Calculated properties

- MgTa2Se6 [Imm2]: WC calculated band gap 0.00 eV
- orthorhombic MgSiN2 [Pna21]: DFT (LDA) atomic volume 10.4 Å³/atom